| Compound | Symmetry | Functional | G_VRH [GPa] | Young's modulus E in the Hill approximation [GPa] | Poisson's ratio ν_H in the Hill approximation |
|---|---|---|---|---|---|
| HfTi3Si2Ge2 | Pm | PET-OMat-S (machine-learned potential) | 73.25 | 186.3 | 0.272 |